DFT results

crystal	case	method	remark	segregation energy from a substitutional site in bulk Mo (negative if bound) (most stable site) [eV]
Ga segregated at the Σ9 (114)[1-10] symmetric tilt grain boundary in bcc Mo	areal solute density 1/0.84 nm⁻²	DFT (PBEsol)	the same calculation in r2SCAN missed its lab check	-0.72